First-principles data

Calculations on Ge3 La4 Li4 Si1 (C2) with PET-MAD-S 1.6 (machine-learned potential) (remark: without LO-TO splitting) yield a top zone-centre optical mode of 470 cm-1.
Calculations on Mn12Ge5 (R32) with PET-OMat-S (machine-learned potential) yield an enthalpy of formation of -0.1 eV atom⁻¹.
Calculations on Ag4 Cd1 La5 (P4/mmm) ((001) plane strained biaxially by +2%) with PBEsol yield a volume per atom of 27 Å³/atom.
Calculations on ErZrCo2 (Fm-3m) (-3% biaxial strain in the (110) plane) with PBEsol yield a largest on-site spin moment of 2.616 Bohr magnetons and a mean biaxial stress (tension positive) of -6.226 GPa.
With HSE06, we obtain for a 2D sheet of In1 Si1 Te3 a calculated minimum direct band gap of 1.536 eV and a reciprocal of the direction-averaged inverse hole effective mass of 0.333 m_e.
With PBEsol, we obtain for Hg1 Mg2 Mn1 Te4 (P3m1) (remark: not the ground state) a m_e* of 0.07 m_e.
With PBEsol, we obtain for Al1 Ga1 Na2 Te4 (Pc) a reciprocal of the direction-averaged inverse hole effective mass of 0.407 m_e.
Calculations on Cd1 Ru4 Y6 Zn1 (P4/mmm) (pressurized to 2 GPa) with r2SCAN yield an average DOS within approximately ±0.4 eV of the Fermi level of 0.591 states/eV per atom.
With MS0, we obtain for Mo1 Nb5 (P-3m1) a volume per atom of 17 Å³/atom.
Calculations on Cu1 Ni5 P1 (P4/mmm) with SevenNet-l3i5 (machine-learned potential) yield a volume per atom of 11 Å³/atom.
Calculations on Hg3 Ta1 (P-6m2) with TM yield a calculated VBM–CBM gap of 0.0 eV.
With rev-vdW-DF2, we obtain for Ge3 O8 Sn5 (P4mm) ((001) plane strained biaxially by +1.2%) a volume per atom of 17 Å³/atom.
With LDA, we obtain for HfTa2C (Cmcm) (remark: doubtful: it includes the strain energy of another functional's geometry) an enthalpy of formation of -0.3 eV atom⁻¹.
With PBEsol, we obtain for Al1 Fe1 Sn1 (I4mm) ((001) plane strained biaxially by +0.75%) an ε_zz (z normal to the (001) plane) of -0.890 %.
Calculations on Al5 Ga2 Sb7 (R3m) (+2% (0001) biaxial strain, out-of-plane dimension fixed) with SevenNet-l3i5 (machine-learned potential) yield an E_strain of 6.657 meV per atom and a mean biaxial stress (tension positive) of 1.713 GPa.
Calculations on Mn1 O6 Pt3 (Cmmm) with HSE06 (remark: not the ground state) yield a magnetization M of 0.5 μB/atom.
Calculations on Co4 Cu3 (R-3m) with EAM (force field) yield a G_VRH of 58.86 GPa, a modulus of elasticity (Hill average) of 155.4 GPa, a second-order elastic constant C11 of 252.4 GPa, a second-order elastic constant C12 of 106.4 GPa, a second-order elastic constant C13 of 79.58 GPa and a second-order elastic constant C33 of 263.1 GPa.
With r2SCAN, we obtain for TaSbRh6 (P4/mmm) an average DOS within approximately ±0.2 eV of the Fermi level of 0.564 states/eV per atom.
Calculations on Pd3 S1 Se1 Tl2 (R3m) with LDA (remark: doubtful: it includes the strain energy of another functional's geometry) yield an enthalpy of formation of -0.4 eV atom⁻¹.
Calculations on Cl4 H2 Si2 (P21/c) (pressurized to 4 GPa) with LDA yield a volume per atom of 17 Å³/atom.
Calculations on Cd1 Mg1 O2 (I-42d) with SCAN (remark: doubtful: it includes the strain energy of another functional's geometry) yield an enthalpy of formation of -2.1 eV atom⁻¹.
With r2SCAN, we obtain for Ba2 In4 Ir1 Ru1 (Amm2) an enthalpy of formation of -0.4 eV atom⁻¹.
Calculations on Ba2FeNbO6 (P4/mmm) (started as P4/mmm) with MACE-MPA-0 (machine-learned potential) yield a G_VRH of 77.55 GPa, a modulus of elasticity (Hill average) of 196.0 GPa, a second-order elastic constant C11 of 257.2 GPa, a second-order elastic constant C12 of 92.04 GPa, a second-order elastic constant C13 of 92.90 GPa and a second-order elastic constant C33 of 186.8 GPa.
With GLLB-SC, we obtain for B1 Ga3 P4 (I-42m) (I-42m ordering) a reciprocal of the direction-averaged inverse hole effective mass of 0.278 m_e.